{"compound": "Bi3F4S4Sb", "space_group": "Pm", "method": "HSE06+D3(BJ)", "volume [Å³/atom]": 18.0}
{"compound": "ordered Mg0.5Zn0.5O", "space_group": "P-3m1", "system": "at 10 GPa", "method": "SCAN+rVV10", "volume [Å³/atom]": 9.0}
{"compound": "MoZn4Zr", "space_group": "F-43m", "method": "PBEsol", "lowest zone-center optical phonon frequency (negative if imaginary) [1/cm]": 99.95}
{"compound": "Ga2Se3TeTl2", "space_group": "R3m", "system": "+2.4% biaxial strain in the (0001) plane", "method": "PET-OMat-S+D3(BJ) (machine-learned potential)", "strain energy per atom [meV/atom]": 7.280, "⟨σ_∥⟩ (tension positive) [GPa]": 1.625}
{"compound": "Ga3Ge3SSb3Se2", "space_group": "P31m", "method": "r²SCAN+D3(BJ)-ATM", "formation energy from the elements [eV/atom]": -0.28}
{"compound": "AlAs4Ga5P2", "space_group": "R3", "system": "+1.2% uniaxial strain along [1-100]", "method": "PBEsol", "strain energy per atom [meV/atom]": 1.147, "stress along the uniaxial loading direction (positive for tension) [GPa]": 1.396}
{"compound": "Al6CdW3Zn2", "space_group": "Fmmm", "method": "PBEsol", "remark": "doubtful: it relaxed to a cell whose proportions differ from the given one's by over 8%", "compression modulus [GPa]": 158}
{"compound": "AuPt5", "space_group": "P4/mmm", "method": "PBEsol", "density of states N(E) averaged over approximately E_F ± 0.2 eV [states/eV per atom]": 1.489}
{"compound": "Cs2GeS3", "space_group": "C2/m", "method": "r²SCAN", "mean electronic dielectric constant ε_∞": 3.408, "long-wavelength refractive index n_∞ averaged over polarisation directions": 1.846}
{"compound": "K2SnTe4Zn2", "space_group": "C2/m", "method": "PBEsol", "volume [Å³/atom]": 31.7}
{"compound": "Mg3Pb4S7", "space_group": "R-3m", "system": "+0.75% uniaxial strain along [0001]", "method": "r²SCAN", "unit cell dimension a [Å]": 3.951, "unit-cell edge length c [Å]": 70.60, "density [g/cm3]": 5.877, "average nearest-neighbor distance [Å]": 2.812, "smallest first-neighbour distance of magnesium [Å]": 2.674, "largest Mg–ligand distance in the first coordination shell [Å]": 2.710}
{"compound": "Li2Ga2S3Se", "space_group": "C2", "method": "DSH", "calculated bandgap [eV]": 4.73}
{"compound": "V4AlZn5", "space_group": "P1", "method": "PBEsol", "volume [Å³/atom]": 13.5}
{"compound": "AuF6O2", "space_group": "P-1", "system": "at 1 GPa", "method": "B3LYP", "maximum local spin moment [μB]": 0.326}
{"compound": "cubic MnZrF6", "space_group": "Fm-3m", "system": "+0.5% biaxial strain in the (001) plane", "method": "r²SCAN", "maximum local spin moment [μB]": 4.440, "strain energy per atom [meV/atom]": 0.518, "⟨σ_∥⟩ (tension positive) [GPa]": 0.936}
{"compound": "O12Sc2WY4", "space_group": "P1", "method": "HISS", "polycrystalline transverse sound velocity [km s⁻¹]": 3.689, "θ_D from the mean sound velocity [K]": 526.0}